Simulation summary

| Formula | Space group | System | Theory | Remark | Result |
|---|---|---|---|---|---|
| GeSi₅C₂ | Pmm2 | neutral v_C defect (site 2 of 2), 32-atom cell | PBE+D3 | - | average DOS within approximately ±0.4 eV of the Fermi level 0.158 states/eV per atom |
| Ta-W-Mo compound Ta₂WMo₂ | I4mm | Pb_Ta defect (next to 4 Mo and 4 W), 25% Pb | DFT-PBEsol | - | average DOS within approximately ±0.4 eV of the Fermi level 0.766 states/eV per atom |
| iron cobalt boride FeCoB₂ | I-4m2 | Cu_Co defect, 12.5% Cu | DFT-r2SCAN | - | average DOS within approximately ±0.4 eV of the Fermi level 0.410 states/eV per atom; spin polarisation near the Fermi level -31.36 %; total magnetic moment per cell 12.55 μB; highest spin magnetic moment among all atomic sites 1.832 μB |
| C15 HfZn₂ | - | In_Zn defect, 1 in 16 | DFT-r2SCAN | - | average DOS within approximately ±0.4 eV of the Fermi level 0.806 states/eV per atom |
| Na2ZnHgH6 | Fm-3m | - | DFT-PBEsol | - | average DOS within approximately ±0.4 eV of the Fermi level 0.105 states/eV per atom; G_VRH 16.90 GPa; polycrystalline Young's modulus (Hill) 45.76 GPa; maximum zone-centre phonon frequency ω_max of the modelled cell 1325 cm^-1 |
| Co-Al compound CoAl | R-3m | neutral Al_Co defect, 32-atom cell | DFT (LDA) | - | average DOS within approximately ±0.4 eV of the Fermi level 0.910 states/eV per atom; spin polarisation near the Fermi level -17.68 %; total magnetic moment per cell 5.894 μB; highest spin magnetic moment among all atomic sites 0.512 μB |
| Au3Mg2 | P-3m1 | - | LAK | - | average DOS within approximately ±0.4 eV of the Fermi level 0.299 states/eV per atom |
| Nb-Co-Ni compound Nb₃CoNi₇ | Cm | - | DFT-r2SCAN | - | average DOS within approximately ±0.4 eV of the Fermi level 0.620 states/eV per atom |
| tantalum niobium nitride TaNb₄N₅ | Amm2 | C_N defect (site 3 of 5), 20% C | DFT-PBEsol | - | average DOS within approximately ±0.4 eV of the Fermi level 0.333 states/eV per atom |
| Au₄Pb₂As₂PSb | Cm | - | DFT-PBEsol | - | average DOS within approximately ±0.4 eV of the Fermi level 0.374 states/eV per atom |
| nickeline (NiAs) | P6₃/mmc | (11-20) face, 3.6 Å film | DFT-r2SCAN | - | average DOS within approximately ±0.4 eV of the Fermi level 0.492 states/eV per atom |
| WMo2C3 | P-6m2 | neutral Mo vacancy, 24-atom cell | DFT-PBEsol | - | average DOS within approximately ±0.4 eV of the Fermi level 0.283 states/eV per atom |
| C₂As₂Te | P-3m1 | - | PBE+D3(BJ) | - | average DOS within approximately ±0.4 eV of the Fermi level 0.236 states/eV per atom |
| Ni₄GeSi₃ | R3 | Ag_Ni defect (next to 1 Ge, 6 Ni and 6 Si), 1 in 16 | r2SCAN+rVV10 | - | average DOS within approximately ±0.4 eV of the Fermi level 0.406 states/eV per atom |
| platinum cobalt nickel silicide PtCoNi₂Si₄ | Pm | - | PW91 | - | average DOS within approximately ±0.4 eV of the Fermi level 0.316 states/eV per atom |
| tantalum molybdenum sulfide TaMoS₄ | P-6m2 | neutral S_Mo defect, 24-atom cell | optB88-vdW | - | average DOS within approximately ±0.4 eV of the Fermi level 0.460 states/eV per atom |
| In₃PSb₂ | P3m1 | Sn_In defect (next to 1 P and 3 Sb), 1 in 12 | PBE+D3(BJ) | - | average DOS within approximately ±0.4 eV of the Fermi level 0.123 states/eV per atom |
| Ti2VFe3 | P-3m1 | - | DFT-PBEsol | doubtful | average DOS within approximately ±0.4 eV of the Fermi level 0.788 states/eV per atom; spin polarisation near the Fermi level 29.28 % |
| C15 TiCo₂ | - | Sc_Ti defect, 25% Sc | DFT-PBEsol | - | average DOS within approximately ±0.4 eV of the Fermi level 1.357 states/eV per atom |
| tantalum niobium carbide Ta₄NbC₅ | R-3m | Hf_Ta defect (site 2 of 2), 8.33% Hf | DFT-PBEsol | - | average DOS within approximately ±0.4 eV of the Fermi level 0.307 states/eV per atom |
| Sc4FeCo3Rh4 | P2/m | - | DFT-PBE | - | average DOS within approximately ±0.4 eV of the Fermi level 1.019 states/eV per atom; spin polarisation near the Fermi level -23.00 %; highest spin magnetic moment among all atomic sites 2.350 μB; ScFeRh–ScCoRh mixing energy (Imma endmembers as reference) -1.385 meV atom⁻¹ |
| Ti-Ga-Al compound Ti₄GaAl₃ | Cmmm | neutral v_Al defect (next to 3 Al, 1 Ga and 8 Ti), 32-atom cell | DFT-PBEsol | - | average DOS within approximately ±0.4 eV of the Fermi level 0.889 states/eV per atom |
| GeSi₉C₂ | Cm | Al_Si defect (site 4 of 9), 1 in 18 | optB88-vdW | - | average DOS within approximately ±0.4 eV of the Fermi level 0.119 states/eV per atom |
| TiGeSi | Fdd2 | Al substituting for Si, 1 in 12 | DFT-PBEsol | - | average DOS within approximately ±0.4 eV of the Fermi level 0.384 states/eV per atom |